Simulation summary

Task: estimate the GGA-PBEsol result for SrSc2Se4 in Fd-3m.
Answer: single-crystal elastic constant C11 52.20 GPa, single-crystal elastic constant C12 54.93 GPa and single-crystal elastic constant C44 17.35 GPa

Q: What does DFT-LDA give for MgTiNi2 in Fm-3m?
A: The minimum optical phonon frequency ω_min at the Γ point (imaginary modes negative) is 142.0 1/cm.

Task: estimate the PET-OMat-S (machine-learned potential) result for BaAsSi in P-6m2.
Answer: bulk modulus 42 GPa

Task: estimate the GGA-PBEsol result for CdZrZnSn in Pmmm.
Answer: intrinsic resistivity at 300 K 11.3 μΩ cm